First-principles data

Compound & Space group & System & Method & Remark & Result \\
\hline
Hg2Zn4S3Se3 & P3m1 & - & GW (G0W0@r2SCAN) & - & computed smallest direct gap 1.464 eV \\
tetragonal AgCuZr & I4mm & - & mBEEF & - & density of electronic states g(E) within roughly 0.2 eV on either side of the Fermi level 0.496 states/eV per atom; average vF 2.666 10⁵ m/s \\
VTaAl6 & P4/mmm & - & PET-MAD-S 1.6 (machine-learned potential) & - & minimum optical phonon frequency ω_min at the Γ point (imaginary modes negative) 135.6 1/cm \\
Nb4B2SnSe & P-6m2 & on the lattice of Nb4B2SnS & DFT (PBEsol) & without LO-TO splitting & highest optical phonon frequency at Γ 675 1/cm \\